DFT results

| Compound | Symmetry | Method | Result |
|---|---|---|---|
| Ba₂Pt₃AgGa₄ | P-4m2 | r2SCAN | 4s orbital population per Ga atom (occupied states) 1.4; occupied Ga 4s band centre relative to E_F -6.32 eV; 4p orbital population per Ga atom (occupied states) 2.3; occupied Ga 4p band centre relative to E_F -3.04 eV |
| KTlUI₆ | P-31c | r2SCAN+U | 5f orbital population per U atom (occupied states) 2.8; occupied U 5f band centre relative to the VBM -0.89 eV; 5p orbital population per I atom (occupied states) 5.3; occupied I 5p band centre relative to the VBM -1.34 eV |